rVV10 predicts that C32H34N2O2S2 (P-1) (remark: doubtful: the cell isn't fully relaxed) has a hole effective mass (harmonic mean over directions) of 7.313 m₀.